A Ga atom (bonded to 4 O; 2.61 Å from the defect) at interstitial H (charge +1; as a hydroxyl; nearest metals Zn at 2.4 Å, Zn at 2.6 Å, Ga at 2.6 Å, In at 2.8 Å and Ga at 2.8 Å) in a-In–Ga–Zn–O with cation ratio In:Ga:Zn = 1:1:2 was studied in HSE06 on r²SCAN geometries (remark: such values missed their lab check; a learned potential made the glass), where its ⁷¹Ga quadrupolar coupling constant C_Q equals -17.7 MHz.

the saddle-point configuration for an inward Cl hop at the Si-terminated TaSi2(10-12) surface (Cl areal density 1.0 × 10¹⁴ cm⁻², lowest-energy subsurface site no deeper than 2.15 Å ↔ lowest-energy site at 2.15–4.3 Å depth) was studied in rev-vdW-DF2 (remark: the saddle leads to a state with a displaced host atom), where its h_Cl above the clean-surface top atomic plane equals -4.14 angstrom, its closest chlorine–silicon contact distance equals 2.17 angstrom, its closest chlorine–tantalum contact distance equals 2.27 angstrom and its Bader effective charge of Cl equals -1.02 e.

Within HSE06 ΔSCF on r²SCAN+rVV10 geometries, a C atom (bonded to H and 2 C; C-C 1.38 to 1.43 Å) of intact adsorbed Ru(EtCp)2 on clean p(2×2)-reconstructed Si0.5Ge0.5(100) surface with asymmetric dimers (adsorbate coverage of 0.82 per nm²) (remark: its lab check passed, but had no case like this; one random arrangement of the alloy; partly dissociated, with a bond stretched by over 18%; less sure, as electrons probably drifted into a level that the hole pulls down) is found to have a C 1s binding energy (referenced to the vacuum level of the adsorbate-free surface, calibrated to one measured line) of 289.17 eV.

An In atom (bonded to 6 O; 3.90 Å from the defect) at interstitial H (charge -1; as H on metal; nearest metals In at 1.8 Å, In at 1.9 Å, Zn at 2.2 Å, Zn at 3.5 Å and In at 3.5 Å) in In-Zn-O in the amorphous phase (In:Zn at. ratio 5:1) was studied in LAK on r²SCAN geometries (remark: such values missed their lab check, which had only other elements; a learned potential made the glass; usually not the lowest form at this charge), where its indium-115 quadrupolar coupling C_Q equals 304 MHz.

Within r2SCAN meta-GGA, wurtzite Al0.75Sc0.25N with C and O substituting for 2.08% and 2.08% of the anions, respectively (no applied stress, one SQS realization with cell contents Al36Sc12CN46O) (remark: the same calculation in HSE06 missed its lab check) is found to have a calculated E_gap (counting any defect levels) of 3.1 eV.

A Ga atom (neighbours O at 1.83, 1.90, 2.12 and 2.23 Å; H at 1.58 Å; nearest metal Ga at 2.86 Å; 1.58 Å from the defect) at an O vacancy holding one H (charge +1; as H on metal; the missing O was bonded to 3 Ga; nearest metals Ga at 2.0 Å, Ga at 2.1 Å, Ga at 2.2 Å, In at 3.5 Å and In at 3.7 Å) in In-Ga-O in the amorphous phase (In:Ga at. ratio 1:5) was studied in r²SCAN ΔSCF (remark: not checked against measurements; a learned potential made the glass; without the cell's charged background, about 0.2 eV higher per unit of positive charge), where its ΔBE(Ga 2p) relative to the Ga mean in the defect-free film equals 0.15 eV.

C on Si's site next to Hf on Si's site in beta-Si3N4 in P63/m (net spin 0 μB at charge 0 and 1 μB at charge -1) was studied in HISS, where its generalized coordinate change ΔQ, charge states 0/-1 equals 1.58 amu^½ Å and its max. atomic displacement, 0/-1 equals 0.13 angstrom.

Within r2SCAN meta-GGA, the 10 non-hydroxyl O atoms (those within 4 Å of the defect) at interstitial H (charge -1; as a hydroxyl; nearest metals Ga at 2.4 Å, Zn at 2.4 Å, Zn at 2.5 Å, Zn at 2.6 Å and Zn at 2.7 Å) in Ga-Zn-O in the amorphous phase (Ga:Zn at. ratio 1:2) (remark: not checked against measurements; a learned potential made the glass; metals trap two of the electrons, and in HSE06 such forms are almost never as stable as charge +1; without the cell's charged background, about 0.2 eV higher per unit of positive charge) is found to have an initial-state ⟨EB(defect) − EB(no defect)⟩ for the O 1s level of the same atoms of 0.11 eV.

Within HSE06-D3(BJ)//r²SCAN+rVV10, the ligand transfer F* + TiCl4 → Cl* + TiFCl3, which hands Cl to a top Cd atom (originally bonded to 7 F) on (111) CdF2 (1.50 nm² slab cell) (remark: not checked against measurements) is found to have an energy of the most stable bound configuration located relative to reactants at infinite separation of -2.39 eV and an E(separated products) − E(most strongly bound state found) of 1.34 eV.

1,3-cyclohexadiene on CH2CHCH2-precovered Ir(111), 2.9 CH2CHCH2 per nm² (1.03 nm² cell, chd: 1,3-cyclohexadiene) was studied in optB88-vdW//rev-vdW-DF2 (remark: the same calculation in rev-vdW-DF2 missed its lab check on clean surfaces; the layer rearranges into a higher form than its reference, and a lower one may exist), where its chemisorption or physisorption energy (negative if bound) equals -1.67 eV and its ΔE_ads relative to the clean surface (positive = weaker adsorption) equals 0.71 eV.

Within r2SCAN meta-GGA, an O atom (bonded to 4 Zn; 2.46 Å from the defect) at an O vacancy holding one H (charge -1; as H on metal; the missing O was bonded to 1 Ga and 3 Zn; nearest metals Ga at 1.6 Å, Zn at 1.7 Å, Zn at 2.1 Å, Zn at 2.2 Å and Zn at 3.0 Å) in Ga-Zn-O in the amorphous phase (Ga:Zn at. ratio 1:5) (remark: not checked against measurements; a learned potential made the glass; it may ionize in a larger cell; metals trap two of the electrons, and in HSE06 such forms are almost never as stable as charge +1; without the cell's charged background, about 0.2 eV higher per unit of positive charge; with the core hole its sign may differ) is found to have an initial-state ΔBE(O 1s) vs. the O mean in the defect-free film of -0.33 eV and an O 1s BE shift (initial state only, same atom, defective minus pristine) of 0.06 eV.

The Mn_{Ga}-H_{i} associate in wurtzite gallium nitride in P63mc, No. 186 (charge +1, spin 2, about Cs symmetry, nucleus: Ga with 4 N at 1.94 to 2.02 Å, 4.45 Å from the atom with the most spin) was studied in r²SCAN on HSE06 geometries, where its ⁶⁹Ga quadrupole coupling constant equals 18.0 MHz and its atomic spin population (Voronoi partitioning) equals 0.017 electrons.

Within HSE06 hybrid DFT, an N vacancy with added H near the interface of Al2O3 on GaN(0001) (4.1 Å into the GaN from interface 1, the Ga face, (0001), of GaN against Al2O3) (remark: one site in one model; not checked against measurements) is found to have a hydrogen binding energy (> 0 if bound) relative to the interstitial 5.1 Å within GaN, EF at the CBM of GaN of 1.60 eV.

Within optB88-vdW//rev-vdW-DF2, fluorine-assisted abstraction BH3* + F* → BH2* + HF* on Ru(0001) precovered with 11.8 F per nm² (slab cell with a surface area of 1.02 nm²) (remark: the same calculation in rev-vdW-DF2 missed its lab check on clean surfaces' barriers; an adsorbed state may be short-lived; only an estimate, as no saddle converged) is found to have a reverse activation barrier from the separately adsorbed products of 2.42 eV.

near-interface oxygen vacancy in a-ZrO2/a-Al2O3 (with the Fermi level at the a-ZrO2 VBM and O2 molecules as reference state, 5.2 Å into a-Al2O3 from interface 1, 3 aluminum neighbors) was studied in HSE06 hybrid DFT (remark: one site in one model; a nearby site is lower; a lower state of another sort isn't counted; a lower structure may be missing; not checked against measurements), where its defect formation energy in charge state +2 equals 1.47 eV.

4H-SiC (P63mc) with Tl on 1.56% of the C sites (7.6×10²⁰ cm⁻³) (periodic array of neutral dopants, site beside 4 Si (hexagonal), at the undoped r2SCAN lattice, site symmetry 3m, no spin-orbit coupling) was studied in r2SCAN meta-GGA (remark: not checked against measurements; another form is close in energy, and other methods may prefer it), where its calculated mean in-gap impurity-band position ⟨EIB⟩ − E_VBM (majority spin) equals 1.33 eV, its calculated low-energy edge of the spin-majority impurity band (IB) in the forbidden gap, measured from the VB top equals 1.12 eV, its calculated top of the majority-spin in-gap impurity band relative to the VBM equals 1.64 eV, its occupation of the spin-up (majority) impurity band in the bandgap equals 100 %, its in-gap IB weight on Tl (majority spin, ↑) equals 31 % and its proportion of the impurity-induced majority-spin gap states on the thallium atom's nearest neighbours equals 25 %.